formula  symmetry  system  theory  remark  result  experiment
LiBa₂Zn₁₆  R3m, rhombohedral  -  r2SCAN+rVV10  -  G 32 GPa; modulus of elasticity in tension 83 GPa  -
Tb₃NiSi₂  Pnma, orthorhombic  -  r2SCAN meta-GGA  -  lowest formation energy of an A_B + B_A antisite defect pair 1.27 eV  -
SrSn₃Se₄  R-3m, rhombohedral  -  r2SCAN+rVV10  -  density 5.63 g/cm³; ΔE vs. competing phases 66 meV per atom; cohesive energy (E_coh) 3.78 eV per atom  -
ZrMoO₄  P2/c, monoclinic  -  HSE06 hybrid DFT  -  calculated E_g 1.4 eV  -
NaMg₄P₃  R-3m, rhombohedral  -  r2SCAN meta-GGA  -  E_f -0.8 eV per atom  -
NiIr₈ (411) surface  I4/mmm, tetragonal  spin-paired calculation  r2SCAN meta-GGA  -  work function φ 5.4 eV  -
Ag₂HgGeSeS₃  P1, triclinic  -  r2SCAN+rVV10  -  E_f -0.3 eV per atom  -
GeI₂Cl (011) surface  C2/m, monoclinic  -  r2SCAN+rVV10  -  specific surface energy 0.1 J m-2  -
Pr2Rh5B4  Fmmm  (010) surface  PET-MAD, on structures that it relaxed and DFT didn't  on (010), next to Pr and Rh  N₂ dissociation barrier from the adsorbed state, with energies and relaxed structures from a machine-learned interatomic potential 0.98 eV; N₂ dissociation TS energy from a machine-learning potential on structures it optimized -0.551 eV; MLIP energy of adjacent coadsorbed N₂ fragments (MLIP-relaxed structures) -1.81 eV  -
NaHf₄N₅ (001) surface  I4/m, tetragonal  -  PET-MAD, on structures that it relaxed and DFT didn't  on (001), next to Hf and N  H₂ dissociation barrier starting from the gas-phase molecule, with energies and relaxed structures from a machine-learned interatomic potential 0.52 eV; H₂ dissociation TS energy from a machine-learning potential on structures it optimized 0.52 eV; MLIP energy of adjacent coadsorbed H₂ fragments (MLIP-relaxed structures) 0.08 eV  -
ZrNi₄Sn  F-43m, cubic  -  r2SCAN meta-GGA  -  E_f -0.4 eV per atom  -
MgSnSb2  I-42d  -  the study of doping limits (r2SCAN, against HSE06's band edges)  -  n-type doping limit below the CBM -0.08 eV; p-type doping limit above the VBM 0.17 eV  -
SrCeN₂  R-3m, rhombohedral  -  r2SCAN meta-GGA  -  ion-clamped dielectric constant (r²SCAN) 8.22  -
CaCu4P2  R-3m  -  r2SCAN meta-GGA  -  G 36 GPa; modulus of elasticity in tension 96 GPa  -
BN  F-43m  (110) surface  band alignment in G0W0 (on r2SCAN's bands)  about 0.6 eV less on a face of like energy  G0W0 ionization potential of the most stable surface 8.64 eV; one-shot GW electron affinity at the most stable facet 2.03 eV  BN (cubic, F-43m): electron affinity = -0.3 eV
MgSnAsP  I2₁2₁2₁, orthorhombic  -  HSE06+D3  -  calculated E_g 1.9 eV  -